According to DFT (r2SCAN), V$_4$NbCN$_4$ [R3m] has a density of 6.615 g/cm³, a mean distance to the nearest neighbour of 2.067 Å, a lattice constant a of 2.950 Å, a lattice constant c of 36.43 Å and a mean distance from the V site to its 6 nearest neighbours of 2.070 Å.
According to r2SCAN+rVV10, ZrTiSe$_3$Te [Cm] (-2% (100) biaxial strain) has a longest distance from Se to its first shell of neighbours of 2.666 Å and a strain normal to the (100) plane of 1.226 %.
At the DFT-PBEsol level, Hf$_5$Ni$_3$ [P4/mmm] shows a density of states within about 0.2 eV of the Fermi level of 0.888 states/eV per atom.
According to DFT (r2SCAN), Na$_2$LiCa$_6$N$_3$Se$_3$ [C2/m] (-1.5% (100) biaxial strain) has a volume of 19.5 Å³/atom.